{"formula": "C on O's site with added H near the interface of amorphous SiO2 on amorphous InGaZnO4 (model 2)", "case": "6.6 Å into the amorphous InGaZnO4 from interface 1", "xc": "r²SCAN", "remark": "one site in one model; a metastable level in HSE06; the glass itself may hold the carrier; includes a wider rearrangement of the stack; the same calculation in HSE06 missed its lab check", "(+2/+1) charge transition level above the VBM of amorphous InGaZnO4 [eV]": 1.29}